DFT results

When bis(ethylcyclopentadienyl)ruthenium adsorbed on a full inhibitor layer of benzoic acid (bound by PhCOOH + OH* → C7H5O2* + H2O; 3.4 per nm²), less one molecule per cell, on non-crystalline SiO2 with 4.1 surface OH groups per square nanometer (1.45 nm² periodic slab model) is calculated with r²SCAN+rVV10 (remark: one patch of a glass that a learned potential made; the slab has a lower form), the minimum interatomic distance between H of the adsorbed molecule and Si of the substrate surface is 2.89 Å, the Δz of the precursor's Ru from the undisturbed layer's top heavy atom, positive above it is -0.5 Å and the Bader net charge of the adsorbate is 0.01 e.